Relaxed structures from a DFT study of a Si dangling bond (backed by two C and one O) near the interface of SiO2 on 3C-SiC(001)

They can include metastable forms and reference structures, such as a clean host or a free molecule. Learned potentials proposed many of the starting structures, and made any amorphous part.

A periodic cell (C78H3O73Si115, charge +1), relaxed in HSE06:
269
Lattice="11.1075 0 0 0 11.1075 0 -0.1106 0.0159 25.7535" pbc="T T T"
O 3.444 0.264 0.029
O 10.166 1.256 0.02
O 4.448 4.489 -0.003
O 9.468 7.994 0.042
O 4.941 9.193 0.048
O 0.637 10.064 0.031
Si 0.573 4.374 0.508
Si 3.506 5.71 0.511
Si 7.892 4.885 0.58
Si 5.772 7.922 0.619
Si 8.605 9.248 0.614
Si 2.713 1.556 0.688
Si 10.986 0.109 0.848
Si 6.671 1.001 0.784
Si 9.385 2.44 0.847
Si 1.476 8.862 0.773
Si 5.159 3.356 0.853
Si 10.231 6.85 0.857
Si 4.194 10.289 0.926
C 2.069 5.063 1.581
C 4.608 6.837 1.633
C 7.199 8.564 1.69
C 1.268 0.94 1.79
C 3.821 2.523 1.845
C 10.648 3.429 1.789
C 6.473 4.297 1.759
C 8.919 5.935 1.789
C 0.398 7.759 1.838
C 9.702 10.262 1.802
C 5.504 0.045 1.905
C 8.043 1.685 1.879
C 2.867 9.439 1.882
Si 2.918 3.841 2.811
Si 5.529 5.586 2.781
Si 1.269 6.401 2.793
Si 8.032 7.251 2.814
Si 3.755 8.092 2.83
Si 8.879 0.408 2.921
Si 0.417 2.194 2.881
Si 7.25 3.018 2.918
Si 9.788 4.693 2.89
Si 10.596 9 2.907
Si 6.38 9.833 2.875
Si 2.066 10.741 2.935
Si 4.655 1.299 2.971
C 4.225 4.723 3.889
C 11.085 5.569 3.93
C 6.766 6.432 3.931
C 2.515 7.238 3.936
C 9.313 8.111 3.945
C 5.065 8.959 3.926
C 3.358 0.452 4.023
C 10.212 1.301 3.954
C 5.946 2.175 4.004
C 1.673 3.03 3.978
C 8.519 3.863 3.999
C 0.775 9.866 3.985
C 7.626 10.666 4.01
Si 5.069 3.46 5.033
Si 0.814 4.301 5.045
Si 7.637 5.157 5.033
Si 3.376 5.983 5.017
Si 10.204 6.844 5.017
Si 5.92 7.699 5.029
Si 1.653 8.548 5.019
Si 4.22 10.248 5.043
Si 11.047 0.032 5.061
Si 6.785 0.867 5.066
Si 2.511 1.746 5.071
Si 9.365 2.576 5.057
Si 8.484 9.39 5.059
C 5.498 0.006 6.144
C 8.077 1.721 6.141
C 3.798 2.599 6.145
C 10.642 3.442 6.148
C 6.354 4.307 6.125
C 2.095 5.148 6.132
C 8.925 6.002 6.13
C 4.641 6.849 6.123
C 0.372 7.703 6.114
C 7.201 8.544 6.145
C 2.93 9.404 6.127
C 9.771 10.262 6.135
C 1.225 0.885 6.152
Si 8.927 0.436 7.213
Si 4.647 1.302 7.216
Si 0.379 2.162 7.236
Si 7.214 3.016 7.198
Si 2.938 3.872 7.222
Si 9.778 4.724 7.22
Si 5.495 5.577 7.206
Si 1.23 6.431 7.204
Si 8.072 7.277 7.222
Si 3.781 8.128 7.207
Si 10.637 8.987 7.204
Si 6.359 9.835 7.222
Si 2.078 10.698 7.215
C 3.354 0.453 8.316
C 10.199 1.287 8.312
C 5.943 2.159 8.292
C 1.66 3.025 8.328
C 8.492 3.86 8.306
C 4.216 4.73 8.304
C 11.062 5.586 8.315
C 6.777 6.417 8.304
C 2.493 7.294 8.303
C 9.369 8.139 8.312
C 5.063 8.986 8.309
C 0.795 9.843 8.31
C 7.658 10.688 8.307
Si 11.051 0.011 9.401
Si 6.814 0.878 9.36
Si 2.508 1.744 9.408
Si 9.348 2.568 9.381
Si 5.083 3.444 9.366
Si 0.802 4.308 9.406
Si 7.625 5.134 9.38
Si 3.34 6.011 9.372
Si 10.228 6.874 9.403
Si 5.916 7.694 9.37
Si 1.641 8.571 9.399
Si 8.531 9.422 9.393
Si 4.201 10.271 9.382
C 5.52 0.039 10.419
C 8.929 5.998 10.447
C 7.242 8.544 10.44
C 1.198 0.879 10.487
C 8.09 1.702 10.49
C 3.818 2.623 10.472
C 10.618 3.421 10.47
C 6.352 4.266 10.486
C 2.07 5.198 10.498
C 4.612 6.853 10.458
C 0.385 7.745 10.548
C 2.905 9.421 10.498
C 9.796 10.267 10.554
Si 6.348 9.832 11.428
Si 4.686 1.32 11.507
Si 2.948 3.927 11.546
Si 9.746 4.696 11.512
Si 5.463 5.571 11.519
Si 8.062 7.239 11.508
Si 8.961 0.466 11.627
Si 0.36 2.162 11.582
Si 7.229 2.963 11.565
Si 1.219 6.46 11.644
Si 3.754 8.118 11.557
Si 2.06 10.734 11.569
Si 10.68 9.021 11.682
C 3.393 0.497 12.535
C 6.762 6.425 12.549
C 5.094 9.011 12.502
C 1.691 3.03 12.568
C 8.469 3.857 12.621
C 10.985 5.554 12.595
C 7.619 10.659 12.601
C 5.98 2.099 12.695
C 4.204 4.774 12.693
C 10.179 1.342 12.824
C 2.501 7.295 12.832
C 9.405 8.081 12.787
C 0.815 9.93 12.817
Si 5.952 7.753 13.538
Si 8.223 9.228 13.504
Si 4.23 10.3 13.515
Si 2.652 1.827 13.609
Si 0.775 4.269 13.593
Si 7.482 5.076 13.62
Si 6.615 0.643 13.744
Si 5.075 3.438 13.665
Si 9.421 2.802 13.838
Si 9.969 6.533 13.808
Si 0.187 0.266 13.944
Si 3.606 6.139 13.907
Si 1.859 8.769 13.871
O 3.85 2.625 14.427
O 10.735 3.524 14.447
O 6.273 4.29 14.428
O 4.866 7.048 14.447
O 7.118 8.536 14.435
O 3.171 9.545 14.437
O 5.327 11.033 14.421
O 1.525 1.059 14.479
H 1.709 4.907 14.477
O 8.616 5.873 14.458
O 7.558 0.561 15.052
O 10.873 6.544 15.124
O 8.534 2.765 15.211
O 1.145 8.573 15.3
O 3.219 5.697 15.416
O 10.581 11.078 15.394
Si 7.896 1.644 16.202
Si 0.453 7.474 16.235
Si 10.551 0.682 16.894
O 0.237 2.086 16.91
O 2.038 4.047 16.901
Si 2.653 5.534 16.915
O 6.575 2.031 17.023
H 5.764 9.517 17.019
O 1.484 6.635 17.131
O 10.444 8.135 17.147
O 8.996 1.026 17.177
Si 1.157 3.054 17.814
O 5.76 4.255 17.965
O 5.967 9.566 17.952
O 3.706 5.778 18.106
O -0.057 10.843 18.093
O 6.048 6.915 18.188
Si 6.096 2.74 18.409
O 8.242 8.271 18.413
O 2.172 2.05 18.562
Si 9.763 7.832 18.583
Si 5.228 5.614 18.65
Si 6.665 8.319 18.705
O 0.284 4.012 18.782
O 9.838 6.241 18.879
O 4.793 2.028 19.096
O 7.386 2.76 19.378
Si 10.601 10.428 19.604
Si 3.287 2.164 19.718
Si 10.559 5.046 19.705
O 10.532 8.795 19.653
O 9.102 10.951 19.874
O 5.447 5.468 20.242
O 3.118 3.632 20.345
O 6.463 8.539 20.295
O 9.469 4.11 20.442
O 0.447 0.052 20.683
Si 8.182 3.171 20.73
O 0.42 5.867 20.707
O 2.846 1.15 20.901
O 2.046 8.191 20.876
O 6.668 11.096 20.887
O 4.307 9.703 21.128
Si 8.252 0.241 21.182
Si 5.908 9.703 21.278
Si 1.549 6.737 21.443
O 8.563 1.798 21.497
O 2.912 5.879 21.473
Si 1.581 0.541 21.736
O 7.198 4.012 21.665
Si 5.923 4.973 21.708
Si 3.204 4.338 21.788
Si 3.002 9.104 21.857
O 4.694 4.158 22.365
O 8.71 10.365 22.409
O 2.136 10.326 22.458
O 6.301 6.216 22.628
O 2.131 3.816 22.846
O 6.327 9.459 22.83
O 1.008 1.548 22.896
O 1.124 6.963 23.001
O 3.435 8.17 23.105
O 8.196 7.786 23.354
Si 7.861 9.376 23.38
Si 1.452 2.792 23.867
Si 7.102 6.719 23.913
Si 2.356 7.347 23.982
O 2.98 6.092 24.74
O 0.396 3.58 24.822
O 7.703 5.577 24.862
O 6.058 7.353 24.947
O 8.074 9.866 24.909
O 2.451 2.368 25.052
O 1.914 8.207 25.223
H 7.068 0.23 25.453
O 5.77 2.218 25.747
O 8.508 3.56 25.737
O 10.88 5.766 25.722

A periodic cell (C78H3O73Si115, net moment 1 μB), relaxed in HSE06:
269
Lattice="11.1075 0 0 0 11.1075 0 -0.1106 0.0159 25.7535" pbc="T T T"
O 3.442 0.263 0.027
O 10.166 1.256 0.016
O 9.466 7.993 0.038
O 4.938 9.192 0.046
O 0.634 10.062 0.027
Si 0.572 4.377 0.51
Si 3.507 5.711 0.51
Si 7.891 4.885 0.576
Si 5.771 7.924 0.621
Si 8.603 9.247 0.616
Si 2.711 1.555 0.69
Si 10.985 0.108 0.847
Si 6.668 1.001 0.782
Si 9.384 2.44 0.844
Si 1.475 8.864 0.777
Si 5.156 3.355 0.851
Si 10.229 6.851 0.856
Si 4.192 10.289 0.926
C 2.069 5.064 1.577
C 4.607 6.836 1.629
C 7.197 8.564 1.688
C 1.266 0.938 1.786
C 3.819 2.522 1.842
C 10.647 3.428 1.784
C 6.472 4.297 1.753
C 8.917 5.934 1.783
C 0.396 7.758 1.834
C 9.701 10.261 1.798
C 5.503 0.044 1.901
C 8.042 1.684 1.873
C 2.866 9.44 1.882
Si 2.917 3.84 2.811
Si 5.529 5.584 2.781
Si 1.268 6.401 2.793
Si 8.031 7.25 2.814
Si 3.754 8.091 2.83
Si 8.877 0.407 2.92
Si 0.415 2.193 2.88
Si 7.248 3.016 2.916
Si 9.786 4.692 2.888
Si 10.594 8.999 2.907
Si 6.378 9.832 2.875
Si 2.064 10.74 2.936
Si 4.654 1.297 2.971
C 10.211 1.299 3.947
C 4.224 4.721 3.883
C 11.083 5.567 3.925
C 6.765 6.43 3.926
C 2.514 7.236 3.931
C 9.312 8.109 3.94
C 5.064 8.957 3.921
C 3.356 0.45 4.019
C 5.945 2.174 3.998
C 1.671 3.029 3.972
C 8.518 3.861 3.993
C 0.773 9.864 3.98
C 7.625 10.664 4.004
Si 5.068 3.457 5.032
Si 0.812 4.299 5.044
Si 7.636 5.154 5.033
Si 3.375 5.98 5.016
Si 10.203 6.842 5.017
Si 5.918 7.697 5.028
Si 1.651 8.546 5.019
Si 4.218 10.246 5.043
Si 11.045 0.03 5.06
Si 6.784 0.864 5.065
Si 2.509 1.744 5.071
Si 9.363 2.573 5.056
Si 8.482 9.387 5.059
C 5.496 0.003 6.137
C 1.223 0.882 6.144
C 8.075 1.717 6.132
C 3.796 2.596 6.138
C 10.64 3.438 6.139
C 6.352 4.304 6.117
C 2.093 5.145 6.125
C 8.923 5.999 6.122
C 4.639 6.846 6.115
C 0.371 7.7 6.107
C 7.199 8.542 6.138
C 2.928 9.401 6.12
C 9.77 10.259 6.128
Si 8.924 0.432 7.212
Si 4.644 1.298 7.216
Si 0.376 2.157 7.235
Si 7.213 3.011 7.196
Si 2.937 3.869 7.22
Si 9.775 4.719 7.218
Si 5.495 5.575 7.204
Si 1.229 6.427 7.203
Si 8.07 7.274 7.222
Si 3.781 8.126 7.207
Si 10.635 8.983 7.205
Si 6.357 9.831 7.222
Si 2.074 10.695 7.215
C 3.35 0.449 8.307
C 10.198 1.282 8.303
C 5.941 2.156 8.282
C 1.658 3.02 8.319
C 8.49 3.852 8.293
C 4.215 4.728 8.293
C 11.062 5.58 8.305
C 6.775 6.414 8.294
C 2.492 7.29 8.294
C 9.368 8.136 8.303
C 5.061 8.982 8.299
C 0.793 9.84 8.303
C 7.657 10.684 8.297
Si 6.81 0.871 9.359
Si 2.504 1.738 9.406
Si 9.344 2.561 9.378
Si 5.083 3.442 9.361
Si 0.8 4.302 9.403
Si 7.628 5.13 9.374
Si 3.342 6.01 9.369
Si 10.222 6.865 9.402
Si 5.923 7.697 9.373
Si 1.638 8.566 9.398
Si 8.527 9.417 9.396
Si 4.202 10.268 9.382
Si 11.042 11.111 9.404
C 5.518 0.029 10.406
C 8.922 5.988 10.427
C 4.612 6.851 10.446
C 7.242 8.539 10.427
C 1.194 0.873 10.481
C 8.088 1.695 10.48
C 3.815 2.619 10.459
C 10.616 3.413 10.459
C 6.351 4.264 10.472
C 2.071 5.194 10.486
C 0.384 7.739 10.535
C 2.902 9.416 10.489
C 9.793 10.262 10.548
Si 6.377 9.836 11.443
Si 4.688 1.312 11.492
Si 2.949 3.925 11.538
Si 9.742 4.696 11.498
Si 5.473 5.576 11.513
Si 8.089 7.254 11.52
Si 8.936 0.445 11.64
Si 0.353 2.154 11.58
Si 7.227 2.958 11.554
Si 1.218 6.458 11.636
Si 3.765 8.12 11.554
Si 2.051 10.725 11.567
Si 10.649 8.995 11.689
C 3.391 0.491 12.518
C 6.768 6.424 12.533
C 5.101 9.009 12.489
C 1.692 3.027 12.555
C 8.467 3.851 12.607
C 10.988 5.546 12.58
C 7.61 10.636 12.595
C 5.975 2.098 12.675
C 4.206 4.774 12.679
C 9.362 8.047 12.73
C 10.175 1.338 12.821
C 2.503 7.295 12.821
C 0.804 9.921 12.813
Si 6 7.777 13.537
Si 4.24 10.294 13.497
Si 2.652 1.82 13.592
Si 5.077 3.434 13.646
Si 0.775 4.268 13.58
Si 7.483 5.081 13.603
Si 6.624 0.628 13.713
Si 8.383 9.322 13.716
Si 9.422 2.803 13.826
Si 9.954 6.557 13.764
Si 0.173 0.256 13.945
Si 3.626 6.151 13.887
Si 1.862 8.771 13.86
O 3.848 2.625 14.411
O 10.74 3.519 14.436
O 6.274 4.284 14.413
O 8.627 5.855 14.444
O 4.885 7.051 14.416
O 7.123 8.535 14.449
O 3.174 9.549 14.419
O 5.322 11.044 14.404
O 1.525 1.056 14.46
H 1.705 4.903 14.473
O 7.528 0.599 15.051
O 10.858 6.579 15.092
O 8.548 2.786 15.213
O 1.173 8.581 15.306
O 10.622 0.014 15.43
O 3.229 5.709 15.401
Si 7.894 1.667 16.189
Si 0.451 7.482 16.208
Si 10.551 0.722 16.901
O 0.228 2.133 16.937
O 2.077 4.055 16.919
Si 2.663 5.555 16.895
O 6.578 2.053 17.029
H 5.943 9.578 16.951
O 1.468 6.624 17.11
O 8.991 1.055 17.179
O 10.466 8.148 17.15
Si 1.172 3.083 17.823
O 5.971 9.565 17.908
O 5.745 4.265 17.978
O 3.712 5.823 18.093
O -0.057 10.888 18.111
O 6.08 6.917 18.189
Si 6.095 2.751 18.409
O 8.257 8.301 18.413
O 2.169 2.062 18.579
Si 5.227 5.637 18.643
Si 9.777 7.855 18.576
Si 6.678 8.337 18.679
O 0.314 4.051 18.798
O 9.838 6.265 18.892
O 4.797 2.034 19.106
O 7.381 2.776 19.387
Si 10.601 10.452 19.607
Si 3.291 2.174 19.724
Si 10.563 5.069 19.707
O 10.537 8.819 19.655
O 9.101 10.972 19.888
O 5.434 5.496 20.242
O 6.451 8.567 20.267
O 3.127 3.643 20.351
O 9.475 4.121 20.437
O 0.445 0.064 20.699
Si 8.183 3.191 20.729
O 0.408 5.891 20.727
O 2.851 1.163 20.912
O 2.048 8.205 20.884
O 6.666 11.117 20.898
O 4.307 9.721 21.132
Si 8.251 0.262 21.191
Si 5.909 9.716 21.269
O 8.557 1.821 21.508
O 2.906 5.89 21.481
Si 1.546 6.754 21.451
Si 1.584 0.552 21.742
O 7.204 4.045 21.66
Si 5.923 4.999 21.7
Si 3.209 4.351 21.792
Si 3.005 9.118 21.862
O 4.7 4.179 22.368
O 8.707 10.384 22.419
O 2.141 10.338 22.466
O 6.3 6.24 22.624
O 6.331 9.456 22.819
O 1.007 1.559 22.9
O 2.141 3.822 22.852
O 1.127 6.982 23.01
O 3.442 8.181 23.106
O 8.204 7.793 23.351
Si 7.861 9.382 23.379
Si 1.456 2.799 23.87
Si 7.107 6.727 23.912
Si 2.366 7.357 23.987
O 2.987 6.098 24.737
O 0.398 3.587 24.82
O 7.701 5.576 24.854
O 6.066 7.362 24.947
O 8.069 9.866 24.909
O 2.452 2.369 25.054
O 1.929 8.216 25.228
H 7.06 0.234 25.445
O 5.766 2.219 25.743
O 8.508 3.561 25.732
O 4.333 4.503 25.747
O 10.879 5.768 25.719

A periodic cell (C78H3O73Si115, charge -1), relaxed in HSE06:
269
Lattice="11.1075 0 0 0 11.1075 0 -0.1106 0.0159 25.7535" pbc="T T T"
O 3.44 0.258 0.027
O 10.165 1.251 0.015
O 9.463 7.989 0.039
O 4.937 9.188 0.047
O 0.631 10.054 0.027
Si 0.572 4.376 0.516
Si 3.506 5.707 0.514
Si 7.89 4.88 0.574
Si 5.772 7.921 0.625
Si 8.6 9.241 0.622
Si 2.711 1.549 0.695
Si 10.983 0.102 0.847
Si 6.664 0.998 0.782
Si 9.383 2.436 0.844
Si 1.477 8.862 0.784
Si 5.154 3.351 0.853
Si 10.228 6.848 0.858
Si 4.19 10.284 0.929
C 2.068 5.059 1.577
C 4.607 6.832 1.628
C 6.471 4.292 1.75
C 7.196 8.559 1.691
C 1.264 0.933 1.785
C 3.819 2.516 1.843
C 10.645 3.423 1.783
C 8.915 5.929 1.781
C 0.397 7.753 1.832
C 9.699 10.256 1.797
C 5.502 0.039 1.899
C 8.04 1.678 1.869
C 2.866 9.438 1.887
Si 2.916 3.833 2.813
Si 5.528 5.578 2.783
Si 1.266 6.395 2.796
Si 8.029 7.243 2.817
Si 3.754 8.087 2.834
Si 8.874 0.402 2.921
Si 0.412 2.186 2.881
Si 7.247 3.01 2.916
Si 9.784 4.686 2.89
Si 10.593 8.993 2.909
Si 6.376 9.827 2.878
Si 2.063 10.736 2.941
Si 4.653 1.291 2.973
C 10.208 1.292 3.943
C 4.223 4.715 3.879
C 11.081 5.561 3.921
C 6.764 6.423 3.923
C 2.513 7.229 3.928
C 9.311 8.102 3.937
C 5.063 8.951 3.92
C 3.355 0.445 4.017
C 5.944 2.167 3.995
C 1.669 3.022 3.968
C 8.516 3.854 3.989
C 0.771 9.858 3.977
C 7.624 10.658 4.001
Si 5.066 3.45 5.033
Si 0.81 4.29 5.045
Si 7.635 5.146 5.035
Si 3.373 5.973 5.017
Si 10.201 6.835 5.019
Si 5.918 7.69 5.03
Si 1.649 8.539 5.021
Si 4.216 10.24 5.046
Si 11.042 0.023 5.061
Si 6.782 0.856 5.067
Si 2.506 1.737 5.073
Si 9.361 2.565 5.056
Si 8.481 9.38 5.06
C 1.22 0.874 6.138
C 8.074 1.708 6.125
C 3.793 2.589 6.132
C 10.639 3.429 6.133
C 6.35 4.296 6.111
C 2.092 5.136 6.118
C 8.922 5.991 6.117
C 4.638 6.838 6.109
C 0.37 7.692 6.103
C 7.199 8.534 6.132
C 2.926 9.394 6.115
C 9.769 10.25 6.123
C 5.494 11.103 6.133
Si 8.922 0.423 7.213
Si 4.641 1.29 7.218
Si 0.373 2.147 7.236
Si 7.21 3.001 7.194
Si 2.935 3.86 7.222
Si 9.774 4.709 7.218
Si 5.494 5.567 7.204
Si 1.228 6.417 7.203
Si 8.07 7.266 7.224
Si 3.78 8.117 7.206
Si 10.633 8.974 7.208
Si 6.356 9.823 7.224
Si 2.07 10.687 7.216
C 3.344 0.44 8.299
C 10.197 1.271 8.297
C 5.937 2.148 8.274
C 1.656 3.009 8.313
C 8.487 3.839 8.281
C 4.213 4.719 8.286
C 11.062 5.568 8.296
C 6.773 6.404 8.285
C 2.492 7.28 8.285
C 9.368 8.126 8.296
C 5.059 8.972 8.29
C 0.791 9.83 8.299
C 7.656 10.675 8.29
Si 6.805 0.861 9.358
Si 2.498 1.727 9.408
Si 9.339 2.55 9.377
Si 5.08 3.433 9.361
Si 0.798 4.291 9.403
Si 7.627 5.118 9.367
Si 3.342 6.001 9.368
Si 10.22 6.851 9.4
Si 5.926 7.69 9.372
Si 1.638 8.553 9.398
Si 8.525 9.407 9.399
Si 4.2 10.258 9.378
Si 11.036 11.098 9.411
C 5.511 0.017 10.388
C 8.917 5.97 10.407
C 4.614 6.842 10.438
C 7.24 8.528 10.415
C 1.19 0.862 10.479
C 8.084 1.688 10.466
C 3.811 2.61 10.452
C 10.614 3.401 10.451
C 6.349 4.257 10.464
C 2.071 5.183 10.479
C 0.387 7.723 10.521
C 2.904 9.404 10.48
C 9.789 10.25 10.545
Si 6.389 9.834 11.447
Si 4.686 1.298 11.485
Si 7.223 2.946 11.548
Si 2.947 3.916 11.538
Si 9.741 4.688 11.491
Si 5.478 5.574 11.514
Si 8.099 7.247 11.518
Si 8.917 0.429 11.648
Si 0.342 2.138 11.588
Si 1.22 6.448 11.633
Si 3.777 8.114 11.553
Si 2.045 10.706 11.568
Si 10.636 8.965 11.692
C 3.389 0.476 12.505
C 1.688 3.017 12.549
C 6.773 6.419 12.526
C 5.112 9 12.482
C 8.464 3.841 12.596
C 10.992 5.532 12.574
C 7.597 10.629 12.576
C 5.967 2.089 12.663
C 4.207 4.768 12.673
C 9.349 8.009 12.684
C 10.159 1.329 12.814
C 2.513 7.286 12.812
C 0.803 9.895 12.796
Si 4.248 10.283 13.485
Si 2.627 1.788 13.584
Si 5.068 3.416 13.636
Si 0.774 4.256 13.577
Si 7.48 5.073 13.593
Si 6.061 7.804 13.55
Si 6.629 0.607 13.694
Si 9.938 6.564 13.736
Si 9.42 2.794 13.816
Si 1.867 8.767 13.842
Si 8.548 9.399 13.791
Si 3.657 6.164 13.876
Si 0.09 0.185 13.951
O 1.486 1.014 14.412
O 3.831 2.607 14.396
O 10.739 3.507 14.431
O 6.269 4.268 14.403
O 8.631 5.833 14.435
O 4.919 7.057 14.403
O 7.177 8.557 14.447
O 3.181 9.538 14.406
O 5.317 11.043 14.395
H 1.698 4.886 14.481
O 7.498 0.623 15.057
O 10.834 6.602 15.078
O 8.553 2.797 15.213
O 1.194 8.582 15.299
O 3.244 5.722 15.391
O 10.664 0.064 15.504
Si 7.887 1.683 16.181
Si 0.444 7.494 16.184
Si 10.543 0.779 16.936
O 2.11 4.071 16.944
Si 2.671 5.581 16.88
H 6.038 9.607 16.901
O 6.571 2.078 17.03
O 0.197 2.205 16.992
O 1.456 6.624 17.09
O 8.974 1.094 17.201
O 10.494 8.172 17.16
Si 1.184 3.124 17.848
O 5.982 9.569 17.858
O 5.727 4.278 18.002
O 3.716 5.873 18.084
O 6.106 6.923 18.191
O -0.059 10.953 18.157
Si 6.088 2.761 18.407
O 8.271 8.33 18.411
O 2.165 2.08 18.599
Si 5.222 5.665 18.641
Si 9.79 7.882 18.57
Si 6.689 8.358 18.651
O 0.362 4.108 18.843
O 9.837 6.292 18.898
O 4.797 2.034 19.115
O 7.371 2.785 19.393
Si 10.594 10.477 19.628
Si 3.294 2.181 19.733
Si 10.56 5.102 19.72
O 10.535 8.844 19.665
O 9.093 10.99 19.916
O 5.415 5.537 20.247
O 6.445 8.601 20.239
O 3.144 3.65 20.367
O 9.47 4.135 20.428
O 0.435 0.066 20.74
Si 8.175 3.212 20.725
O 0.365 5.931 20.772
O 6.657 0.033 20.921
O 2.851 1.17 20.924
O 2.04 8.223 20.901
O 4.306 9.73 21.136
Si 8.242 0.288 21.213
Si 5.91 9.728 21.262
O 8.543 1.849 21.525
O 2.879 5.899 21.483
Si 1.528 6.776 21.471
O 7.197 4.077 21.649
Si 5.917 5.032 21.695
Si 1.588 0.558 21.758
Si 3.208 4.367 21.8
Si 3.009 9.128 21.873
O 4.7 4.219 22.38
O 8.698 10.412 22.443
O 2.156 10.351 22.489
O 6.307 6.268 22.621
O 6.334 9.445 22.809
O 1.01 1.565 22.915
O 2.147 3.827 22.862
O 1.127 7.008 23.033
O 3.455 8.182 23.108
O 8.216 7.8 23.355
Si 7.859 9.387 23.384
Si 1.462 2.804 23.88
Si 7.117 6.735 23.915
Si 2.378 7.367 23.997
O 2.989 6.097 24.738
O 0.399 3.588 24.824
O 7.702 5.571 24.848
O 8.058 9.861 24.918
O 6.077 7.366 24.951
O 2.457 2.37 25.061
O 1.961 8.228 25.241
H 7.052 0.238 25.438
O 5.762 2.215 25.742
O 8.507 3.556 25.728
O 4.33 4.498 25.747
O 10.877 5.765 25.719
